First-principles data

crystal, symmetry, method, remark, "E_mix (ref. W2MoO9 and Re2MoO9, both P-3m1) [meV per atom]"
ReWMoO9, "P3m1, no. 156", optB88-vdW, doubtful: the cell and its end members may not have kept one structure, -4.908